First-principles data

WMo4S4Se6 in Cm, sheet, 2 layers / HSE12 / calculated band gap 1.78 eV
Co4Ni8Pt (100) in C2/m, No. 12, 3.9 Å film / HSE06 / work function 3.93 eV
Sr2FeNbO6 (strontium iron niobate) in P21/c, No. 14 / PBEsol (remark: not the ground state) / lattice constant a 5.596 Å / lattice constant b 5.584 Å / lattice constant c 9.674 Å
HfN6Nb2Ti3 in P4/mmm, No. 123, Na_Hf center, 1 in 4 / r²SCAN+SOC / density of states within about 0.4 eV of the Fermi level 0.383 states/eV per atom